Calculations on a neutral Hg monovacancy (site 1 of 2) in Zn5Hg2MgS8 [No. 156] (48-atom supercell, elemental reference states) with BEEF-vdW (remark: doubtful: it includes the strain energy of another functional's geometry) yield a formation enthalpy of 1.31 eV.
Calculations on a neutral Sc monovacancy (6-fold site) in CoSc2Si2 [No. 12] (30-atom supercell, elemental reference states) with rev-vdW-DF2 (remark: doubtful: it includes the strain energy of another functional's geometry) yield a formation enthalpy of 3.26 eV.
With r2SCAN meta-GGA, we obtain for a neutral Ag-on-Pb antisite in Cs2AgPbCl6 [I4/m] (40-atom cell, from the pure elements) (remark: doubtful) a formation enthalpy of 2.55 eV.
Calculations on a neutral Te interstitial in RbTe [No. 55] (Te-rich environment, 32 atoms per supercell) with PET-OMat-S (machine-learned potential) yield a formation enthalpy of 0.53 eV.
Calculations on a neutral Ga monovacancy in Ga2SrS2Se2 [No. 66] (42-atom supercell, elemental reference states) with DFT (PBEsol) yield a formation enthalpy of 4.29 eV.
Calculations on a neutral Zn interstitial in Pt4AuZn10 [C2/m] (45-atom cell, from the pure elements) with PET-OMAD-S (machine-learned potential) yield a formation enthalpy of -1.05 eV.
With r²SCAN-L, we obtain for a neutral Pt monovacancy (next to 4 S and 2 Se) in Pt2S2SeTe [No. 10] (24-atom supercell, elemental reference states) (remark: doubtful: it includes the strain energy of another functional's geometry) a formation enthalpy of 2.78 eV.
Calculations on a neutral Be monovacancy (12-fold site) in Hf2Be17 [No. 166] (Be-rich environment, 38 atoms per supercell) with r2SCAN meta-GGA yield a formation enthalpy of 2.10 eV.